At the r2SCAN+rVV10 level, the (100) surface of GeSi2O6 in P42/mnm (against: GaAs) (remark: about 0.8 eV less on a face of like energy) shows an IE (semilocal DFT) of 8.74 eV and an electron affinity (semilocal DFT) of 4.04 eV.
At the r2SCAN+rVV10 level, K$_{3}$SrTeBr$_{3}$(001) surface in P4/mmm, No. 123 (remark: from the mean of two faces 0.3 eV apart) shows an IE (semilocal DFT) of 3.74 eV and an electron affinity (semilocal DFT) of 0.96 eV.
According to r2SCAN+rVV10, CsAg$_{2}$VO$_{4}$(100) surface in I$\bar{4}$2m, No. 121 (atoms: as cut) has an IE (semilocal DFT) of 6.09 eV and an electron affinity (semilocal DFT) of 4.18 eV.
According to r²SCAN, the (110) surface of Zn2SiO4 in I-42d (atoms: as cut) has an IE (semilocal DFT) of 8.51 eV and an electron affinity (semilocal DFT) of 5.11 eV.
According to r2SCAN+U+rVV10, the (131) surface of Na3Ni2TaO6 in C2/m (against: Si) has an IE (semilocal DFT) of 5.04 eV and an electron affinity (semilocal DFT) of 1.36 eV.
According to r2SCAN+U+rVV10, the (021) surface of CaMo3F20 in P-1 has an IE (semilocal DFT) of 9.94 eV and an electron affinity (semilocal DFT) of 6.67 eV.
According to r2SCAN+rVV10, the (001) surface of Bi6MoO9Cl6 in C2/m has an IE (semilocal DFT) of 8.47 eV and an electron affinity (semilocal DFT) of 5.99 eV.
According to r2SCAN+rVV10, the (001) surface plane of monoclinic RbK2NaMg6Sn2O12 in C2/m, No. 12 has an IE (semilocal DFT) of 1.31 eV and an electron affinity (semilocal DFT) of -2.75 eV.
According to r2SCAN+rVV10, the (010) surface of Tl2GaCl9 in C2221 has an IE (semilocal DFT) of 8.51 eV and an electron affinity (semilocal DFT) of 6.96 eV.
At the r2SCAN+rVV10 level, BaSr(O$_{2}$)$_{2}$(100) surface in C2/m, No. 12 shows an IE (semilocal DFT) of 4.85 eV and an electron affinity (semilocal DFT) of 1.96 eV.
According to r2SCAN+rVV10, the (010) surface of Cs6Sb2Se7 in P-1 has an IE (semilocal DFT) of 3.07 eV and an electron affinity (semilocal DFT) of 1.55 eV.
At the r²SCAN level, Cs$_{2}$Rb$_{2}$BaSrTh$_{2}$O$_{8}$(001) surface in C2/m, No. 12 (remark: about 1.7 eV more on a face of like energy) shows an IE (semilocal DFT) of 1.41 eV and an electron affinity (semilocal DFT) of -1.48 eV.
According to r2SCAN+rVV10, the (11-1) surface of Cs2HfI4Br2 in C2/m (remark: about 0.4 eV more on a face of like energy) has an IE (semilocal DFT) of 5.76 eV and an electron affinity (semilocal DFT) of 3.30 eV.
At the r2SCAN+rVV10 level, the (001) surface of CuNb2F14 in C2 shows an IE (semilocal DFT) of 10.17 eV and an electron affinity (semilocal DFT) of 9.00 eV.
At the r²SCAN level, GaTi$_{4}$Ge$_{2}$AsO$_{16}$(001) surface in Pmma, No. 51 shows an IE (semilocal DFT) of 8.00 eV and an electron affinity (semilocal DFT) of 6.20 eV.
According to r2SCAN+rVV10, the (001) surface of RbW2O4F5 in P2/c has an IE (semilocal DFT) of 9.42 eV and an electron affinity (semilocal DFT) of 6.08 eV.
According to r²SCAN, the (01$\bar{1}$2) surface plane of BaZnO$_{2}$ (barium zincate) in P3$_{1}$21, No. 152 has an IE (semilocal DFT) of 5.07 eV and an electron affinity (semilocal DFT) of 2.22 eV.
At the r²SCAN level, Sc$_{3}$BO$_{6}$(021) surface in Pnma, No. 62 (remark: about 2.0 eV less on a face of like energy) shows an IE (semilocal DFT) of 7.68 eV and an electron affinity (semilocal DFT) of 2.86 eV.
At the r2SCAN+rVV10 level, InNHCl(100) surface in P2$_{1}$/c, No. 14 shows an IE (semilocal DFT) of 6.66 eV and an electron affinity (semilocal DFT) of 3.76 eV.
According to r2SCAN+rVV10, SiBAsO$_{6}$(100) surface in P2$_{1}$, No. 4 (against: CdTe) has an IE (semilocal DFT) of 10.14 eV and an electron affinity (semilocal DFT) of 4.76 eV.
At the r2SCAN+rVV10 level, the (001) surface of Na6Ca(SO4)4 in C2 (remark: from the mean of two faces 0.5 eV apart) shows an IE (semilocal DFT) of 7.67 eV and an electron affinity (semilocal DFT) of 1.62 eV.
At the r²SCAN level, Y$_{4}$Sc$_{2}$O$_{9}$(20$\bar{1}$) surface in C2/m, No. 12 (atoms: as cut) shows an IE (semilocal DFT) of 6.90 eV and an electron affinity (semilocal DFT) of 2.67 eV.
According to r2SCAN+rVV10, Rb$_{2}$BaMo$_{2}$O$_{8}$(0001) surface in R$\bar{3}$m, No. 166 (remark: the crystal distorts in a learned potential) has an IE (semilocal DFT) of 5.57 eV and an electron affinity (semilocal DFT) of 0.65 eV.
At the r²SCAN level, Ba$_{2}$SrTa$_{2}$O$_{5}$N$_{2}$(001) surface in I4/mmm, No. 139 shows an IE (semilocal DFT) of 2.86 eV and an electron affinity (semilocal DFT) of 1.39 eV.
According to r2SCAN+rVV10, zincblende beryllium polonide(110) surface in F$\bar{4}$3m, No. 216 (atoms: as cut) has an IE (semilocal DFT) of 4.71 eV and an electron affinity (semilocal DFT) of 2.83 eV.
According to r2SCAN+rVV10, RbCuZnTe$_{2}$(102) surface in I$\bar{4}$m2, No. 119 (remark: about 2.6 eV less on a face of like energy; the crystal distorts in a learned potential) has an IE (semilocal DFT) of 4.27 eV and an electron affinity (semilocal DFT) of 2.99 eV.
According to r2SCAN+rVV10, Hf$_{2}$TiSnO$_{8}$(100) surface in P2, No. 3 (against: Si) (remark: about 0.3 eV more on a face of like energy) has an IE (semilocal DFT) of 8.18 eV and an electron affinity (semilocal DFT) of 4.46 eV.
According to r2SCAN+rVV10, the (110) surface plane of ZnIn$_{2}$Te$_{4}$ (zinc indium telluride) in I$\bar{4}$, No. 82 has an IE (semilocal DFT) of 6.06 eV and an electron affinity (semilocal DFT) of 4.69 eV.
According to r2SCAN+rVV10, Cs$_{3}$Ba$_{2}$TaO$_{6}$(001) surface in C2/m, No. 12 (remark: about 1.5 eV more on a face of like energy) has an IE (semilocal DFT) of 1.78 eV and an electron affinity (semilocal DFT) of -0.97 eV.
According to r2SCAN+rVV10, CsLi$_{4}$AlAs$_{2}$S(010) surface in Ibam, No. 72 has an IE (semilocal DFT) of 1.21 eV and an electron affinity (semilocal DFT) of -0.68 eV.
According to r2SCAN+rVV10, Sn$_{2}$GeS$_{6}$(0001) surface in P$\bar{3}$1m, No. 162 has an IE (semilocal DFT) of 6.93 eV and an electron affinity (semilocal DFT) of 5.41 eV.
According to r2SCAN+rVV10, the (011) surface plane of ZnCrO$_{4}$ (zinc chromate) in Cmcm, No. 63 has an IE (semilocal DFT) of 8.12 eV and an electron affinity (semilocal DFT) of 5.92 eV.